{"formula": "TiN(100) with each replaced N exchanged for 2 O, 8.4 per nm², starting from the bare surface", "case": "recoil ejection of TiO from the surface, kick along the outward normal to the group TiO as a whole with ligands that it shared with its neighbours, which has 3 Ti-O and 1 O-Ti bonds to the surface and whose Ti lies 0.61 Å below the highest atom, 0.71 nm² cell at 0 K", "xc": "DFT-r2SCAN", "mean length of its Ti-O bonds to the surface (before the kick) [Å]": 1.85, "length of its O-Ti bond to the surface (before the kick) [Å]": 1.83, "Ti-O bond length within the group (before the kick) [Å]": 1.82, "total Bader charge of the group (before the kick) [e]": 1.01, "Bader charge of the kicked Ti (before the kick) [e]": 2.14, "mean Bader charge of the O bonded to it (before the kick) [e]": -1.17}